Calculated properties

RPBE//rev-vdW-DF2 gives C atom detachment from a C6* chain to give CCCCC* + C* on Ir(111) (chain-C6: a chain of bare carbon atoms) an activation barrier from the adsorbed reactant of 1.54 eV. r²SCAN+rVV10 gives a surface O atom (bonded to H and 2 Zn; donating an H bond to O; 0.2 Å above the adsorbate-free surface's top heavy atom; one of 2 alike) beside the adsorbed product of the step O-ZnEt* + H2O → O-Zn(OH)* + C2H6 (earlier: ZnEt2 binds at O-H and loses Et as C2H6) on hydroxylated (0001) surface of wurtzite ZnO with 5.6 bridging OH groups per nm² (surface concentration Γ = 0.92 nm⁻²) (remark: the slab has an unscreened polarization field; the product may have lower forms) a bond length O-H of 0.97 Å, a shortest bond length O-Zn of 2.02 Å, a longest bond length O-Zn of 2.05 Å and a hydrogen-bond length from H to its acceptor (donated to O) of 2.17 Å. scalar-relativistic r²SCAN predicts that a neutral Sr atom interacting with a neutral Ba atom in vacuum (lowest unrestricted SCF solution located) has a net number of unpaired spins (0.35 Å apart) of 2, a net number of unpaired spins (0.4 Å apart) of 2, a net number of unpaired spins (0.45 Å apart) of 2, a net number of unpaired spins (0.5 Å apart) of 2, a net number of unpaired spins (0.7 Å apart) of 2 and a net number of unpaired spins (0.8 Å apart) of 0.00. scalar-relativistic LDA gives a neutral Cl atom interacting with a neutral Zr atom in vacuum (lowest unrestricted SCF solution located) (remark: unlike r2SCAN's) a net number of unpaired spins (0.3 Å apart) of 1, a net number of unpaired spins (1 Å apart) of 1, a net number of unpaired spins (1.3 Å apart) of 1 and a net number of unpaired spins (2 Å apart) of 1.